Simulation summary

Ca2Ru3CoGe4 (P-4m2), neutral Ge vacancy (next to 1 Ge and 4 Ru), 30-atom cell by PBEsol (remark: doubtful: the average over energy may be far from the value at the Fermi level itself, and can even change the other way) -> density of states within about 0.4 eV of the Fermi level 0.605 states/eV per atom
monoclinic Mn₃Fe₄(100) (C2/m, No. 12), slab thickness = 8.0 Å by HISS -> density of states within about 0.2 eV of the Fermi level 0.285 states/eV per atom, spin polarisation near the Fermi level -34.78 %, largest spin moment on one atom 3.995 μB
hexagonal Co₂PdNi(112̄0) (P6̄m2, No. 187), slab thickness = 5.1 Å by vdW-DF2 -> density of states within about 0.2 eV of the Fermi level 1.341 states/eV per atom, spin polarisation near the Fermi level -79.93 %, largest spin moment on one atom 1.934 μB
monoclinic Mg₅Ga₂ (pentamagnesium digallide) (C2/c, No. 15) by HSE12s -> calculated band gap 0.00 eV
orthorhombic silicon diphosphide (Pnma, No. 62), nanosheet, 2-layer slab by r²SCAN+D3(BJ) -> ionization energy 5.79 eV
MnIrCoAl (F-43m) by r²SCAN -> elastic Debye temperature 452.9 K
tetragonal LaZnPO(101) (P4/nmm, No. 129), slab thickness = 10.9 Å by HSE06 -> surface energy 0.83 J/m²
tetragonal NbRu₃Ge₂ (P4/mmm, No. 123) by MACE-MPA-0 (machine-learned potential) -> volume 14.6 Å³ per atom
Sc4SnBiN2 (P-6m2), neutral Sc-on-Bi antisite, 32-atom cell, from the pure elements by LDA (remark: doubtful: it includes the strain energy of another functional's geometry) -> formation energy 1.12 eV
trigonal CaAu₂AgAl₂(112̄0) (P3̄m1, No. 164), slab thickness = 11.1 Å by r²SCAN -> surface energy 1.07 J/m²
orthorhombic Sc₄AgAl₃ (Pmmm, No. 47), neutral Ag_Al (site 1 of 2), calculated in a cell of 32 atoms by HSE12s -> density of states within about 0.4 eV of the Fermi level 0.515 states/eV per atom
monoclinic Zr₈N₇ (C2/m, No. 12), neutral V_N (site 2 of 4), 30-atom supercell, Zr-rich conditions by r²SCAN+SOC (remark: doubtful: it includes the strain energy of another functional's geometry) -> formation energy -0.24 eV
tetragonal LaTiSb₂(101) (P4/nmm, No. 129), slab thickness = 11.9 Å by r²SCAN -> mean distance to the nearest neighbour 2.927 Å, distance between the film's outermost nuclei 11.06 Å, shortest distance between two atoms 2.673 Å
HfSnTe4 (Cmc21), neutral Sn vacancy, 36-atom cell, from the pure elements by r²SCAN+D3(BJ) (remark: doubtful) -> formation energy 1.74 eV
monoclinic K₂RbAg₃O₆ (P2/m, No. 10) by r²SCAN-L -> formation energy -0.80 eV per atom
AgCu5 (Cmmm) by BEEF-vdW (remark: doubtful: it includes the strain energy of another functional's geometry) -> formation energy 0.09 eV per atom